Calculations on the neutral silicon vacancy (VSi) (site 4 of 4) in Nb4IrPd3Si4 [Pm] (24-atom simulation cell) with DFT-r2SCAN yield a DOS within ~0.4 eV of EF of 0.500 states/eV per atom.